DFT results

Q: What does ωB97M-V//ωB97X-D3(BJ) give for the reactant complex (RC) for the insertion reaction WOF4 + SiHCl → WO(SiHClF)F3 in the gas phase (singlet) (remark: not checked against measurements)?
A: The ΔH(298 K) relative to separated reactants is -66.8 kJ mol⁻¹.

Task: estimate the ωB97M-V//ωB97X-D3(BJ) result for the reactant complex of the gas-phase reaction Hf(CH3O)(MeCp)2(CH3) + Si(O)(OSiH3)2 → Hf(OSi(CH3)(OSiH3)2)(CH3O)(MeCp)2 (singlet; second reactant: a molecular model of a silanone, which is an Si=O; surface modeled: silica) (remark: not checked against measurements).
Answer: ΔH(298 K) relative to separated reactants -101.9 kJ mol⁻¹

Q: What does ωB97M-V//ωB97X-D3(BJ) give for the reactant complex of the gas-phase protolysis ScCp2Cl + HCOOH → Sc(HCOO)CpCl + CpH (singlet) (remark: not checked against measurements)?
A: The ΔH(298 K) relative to separated reactants is -110.5 kJ mol⁻¹.

Task: estimate the r2SCAN-D4//ωB97X-D3(BJ) result for the product complex of the gas-phase ligand exchange In(CH3)Cl2 + Al(CH3)3 → In(CH3)2Cl + Al(CH3)2Cl (singlet) (remark: not checked against measurements).
Answer: ΔH(298 K) relative to separated reactants -179.3 kJ mol⁻¹

Q: What does ωB97M-V//ωB97X-D3(BJ) (ωB97X-V for some structures) give for the post-reactive complex for WO(CH3)F3 + Al(CH3)3 → WO(CH3)2F2 + Al(CH3)2F (ligand exchange, gas phase) (singlet) (remark: not checked against measurements)?
A: The ΔH(298 K) relative to separated reactants is -169.5 kJ mol⁻¹.

Task: estimate the r2SCAN-D4//ωB97X-D3(BJ) result for an intermediate of the gas-phase ligand exchange Sc(Me-amd)Cp2 + AlH3 → ScH(Me-amd)Cp + AlH2Cp (singlet, with both the old and the new bonds; Me-amd: N,N'-dimethylacetamidinate) (remark: not checked against measurements).
Answer: ΔH(298 K) relative to separated reactants -57.2 kJ mol⁻¹

Q: What does r2SCAN-D4//ωB97X-D3(BJ) give for the product complex of the gas-phase abstraction Pt(MeCp)(CH3)3 + O → Pt(cyclo[C(CH2)CHCHCHCH])(CH3)3 + OH (triplet) (remark: not checked against measurements)?
A: The ΔH(298 K) relative to separated reactants is -92.2 kJ mol⁻¹.

Q: What does PW6B95-D3(BJ)//ωB97X-D3(BJ) give for the reactant complex of the gas-phase ligand exchange BH(CH3)2 + BH3 → BH2CH3 + BH2CH3 (singlet) (remark: not checked against measurements)?
A: The ΔH(298 K) relative to separated reactants is -148.8 kJ mol⁻¹.

Task: estimate the r2SCAN-D4//ωB97X-D3(BJ) result for the post-reactive complex for GaF3 + Ga(CH3)3 → Ga(CH3)F2 + Ga(CH3)2F (ligand exchange, gas phase) (singlet) (remark: not checked against measurements).
Answer: ΔH(298 K) relative to separated reactants -254.0 kJ mol⁻¹

Q: What does PW6B95-D3(BJ)//ωB97X-D3(BJ) give for the entrance-channel complex of the gas-phase HfF4 + CH3SH → Hf(CH3S)F3 + HF protolysis (singlet) (remark: not checked against measurements)?
A: The ΔH(298 K) relative to separated reactants is -57.6 kJ mol⁻¹.

Task: estimate the ωB97M-V//ωB97X-D3(BJ) result for the post-reactive complex for Al(C2H5)(CH3)2 + Zn(C2H5)2 → Al(C2H5)2(CH3) + Zn(C2H5)(CH3) (ligand exchange, gas phase) (singlet) (remark: not checked against measurements).
Answer: ΔH(298 K) relative to separated reactants -49.8 kJ mol⁻¹

Q: What does ωB97M-V//ωB97X-D3(BJ) give for the reactant complex (RC) of the oxidative addition RhCl3(g) + HBr(g) → RhHBrCl3(g) (singlet) (remark: not checked against measurements; a ground state's spin is unsure)?
A: The ΔH(298 K) relative to separated reactants is -50.6 kJ mol⁻¹.

Q: What does r2SCAN-D4//ωB97X-D3(BJ) give for the reactant adduct in the vapor-phase ligand-exchange step MoF5 + SiH2I2 → MoF4I + SiH2FI (doublet) (remark: not checked against measurements)?
A: The ΔH(298 K) relative to separated reactants is -32.1 kJ mol⁻¹.

Q: What does PW6B95-D3(BJ)//ωB97X-D3(BJ) (ωB97X-V for some structures) give for the product complex of the gas-phase reaction MoO2(acac)2 + Si(NH2)3 → MoO(acac)2 + Si(O)(NH2)3 (doublet; second reactant: a molecular model of a K centre, which is a threefold Si with an unpaired electron; surface modeled: silicon nitride; acac: acetylacetonate) (remark: not checked against measurements)?
A: The ΔH(298 K) relative to separated reactants is -354.3 kJ mol⁻¹.

Task: estimate the PBE0-D3(BJ)//ωB97X-D3(BJ) result for the reactant complex of the gas-phase protolysis Al(CH3)3 + CH3SH → Al(CH3S)(CH3)2 + CH4 (singlet) (remark: not checked against measurements).
Answer: ΔH(298 K) relative to separated reactants -60.7 kJ mol⁻¹

Task: estimate the PW6B95-D3(BJ)//ωB97X-D3(BJ) result for the reactant complex (RC) of the oxidative addition NiCl2(g) + SiH2Cl2(g) → NiH(SiHCl2)Cl2(g) (triplet) (remark: not checked against measurements).
Answer: ΔH(298 K) relative to separated reactants -39.9 kJ mol⁻¹

Task: estimate the r2SCAN-D4//ωB97X-D3(BJ) result for the reactant complex of the gas-phase abstraction Rh(EtCp)(chd) + CH3 → Rh(cyclo[C(CHCH3)CHCHCHCH])(chd) + CH4 (doublet; chd: 1,3-cyclohexadiene) (remark: not checked against measurements).
Answer: ΔH(298 K) relative to separated reactants -5.4 kJ mol⁻¹

Task: estimate the PW6B95-D3(BJ)//ωB97X-D3(BJ) result for the reactant complex of the gas-phase abstraction Ni(tmeda)Cl2 + OH → Ni(CH3N(CH2)CH2CH2N(CH3)CH3)Cl2 + H2O (doublet; tmeda: tetramethylethylenediamine) (remark: not checked against measurements; spin-contaminated).
Answer: ΔH(298 K) relative to separated reactants -108.0 kJ mol⁻¹

Q: What does r2SCAN-D4//ωB97X-D3(BJ) give for the reactant complex of the gas-phase protolysis W(NH2)3Cl2 + NH3 → W(NH2)4Cl + HCl (doublet) (remark: not checked against measurements; strong spin-orbit coupling is left out)?
A: The ΔH(298 K) relative to separated reactants is -69.3 kJ mol⁻¹.

Task: estimate the r2SCAN-D4//ωB97X-D3(BJ) result for the entrance-channel complex of the gas-phase W(OH)3F3 + H2O → W(OH)4F2 + HF protolysis (singlet) (remark: not checked against measurements).
Answer: ΔH(298 K) relative to separated reactants -43.0 kJ mol⁻¹

Q: What does PBE0-D3(BJ)//ωB97X-D3(BJ) give for the product complex of the gas-phase ligand exchange Co(tmeda)Cl2 + AlI3 → Co(tmeda)ClI + AlClI2 (quartet; tmeda: tetramethylethylenediamine) (remark: not checked against measurements)?
A: The ΔH(298 K) relative to separated reactants is -155.2 kJ mol⁻¹.

Q: What does PW6B95-D3(BJ)//ωB97X-D3(BJ) give for an intermediate of the gas-phase ligand exchange Co(acac)2 + AlH(CH3)2 → CoH(acac) + Al(acac)(CH3)2 (quartet, with both the old and the new bonds; acac: acetylacetonate) (remark: not checked against measurements)?
A: The ΔH(298 K) relative to separated reactants is -135.2 kJ mol⁻¹.

Q: What does PBE0-D3(BJ)//ωB97X-D3(BJ) give for the reactant complex of the gas-phase reaction MoO2(acac)2 + cyclo[NHSiH2NHSiH2] → MoO2(cyclo[NSiH2NHSiH2])(acac) + Hacac (singlet; second reactant: a molecular model of a silazane ring of two Si; surface modeled: silicon nitride; Hacac: acetylacetone (enol), acac: acetylacetonate) (remark: not checked against measurements; a structure keeps a stray imaginary mode)?
A: The ΔH(298 K) relative to separated reactants is -34.9 kJ mol⁻¹.

Q: What does PBE0-D3(BJ)//ωB97X-D3(BJ) give for an intermediate of the gas-phase reaction RuCp2 + Si(NH2)(OSiH3)3 → Ru(NH2)Cp + Si(OSiH3)3(cyclo[CHCHCHCHCH]) (singlet, with both the old and the new bonds; second reactant: a molecular model of an amino group on oxide; surface modeled: silicon oxynitride) (remark: not checked against measurements)?
A: The ΔH(298 K) relative to separated reactants is 158.8 kJ mol⁻¹.